Computed values

compound, case, method, remark, minimum Hf–O bond length [Å], longest Hf–O bond length [Å], minimum Hf–F bond length [Å], longest Hf–F bond length [Å], Hf–Cl bond length to the adsorbate [Å]
amorphous HfO₂ with 6.7 F atoms/nm², "surface Hf atom (bonded to 3 O and 3 F, and to Cl of the adsorbate; 2.7 Å below the adsorbate-free surface's top heavy atom) beside intact adsorbed TaCl5, adsorbed at a surface density of 0.84 × 10¹⁴ per cm²", r2SCAN+rVV10, "one small patch, and a learned potential made the glass; the surface is metastable, as it has a lower form", 1.95, 2.03, 2.19, 2.23, 2.75